NbTaGe (Fmmm), -2% strain applied along the [001] axis; hybrid DFT (HSE06); lowest ω_opt(Γ) (< 0 if imaginary): 22.04 1/cm
Al₄NP₃ (Amm2); GFN1-xTB (tight binding); lowest ω_opt(Γ) (< 0 if imaginary): 86.94 1/cm
AgMn2InTe4 (I-42m); hybrid DFT (HSE06); lowest ω_opt(Γ) (< 0 if imaginary): 39.46 1/cm
LiF (I4/mmm); vdW-DF2; lowest ω_opt(Γ) (< 0 if imaginary): 164.9 1/cm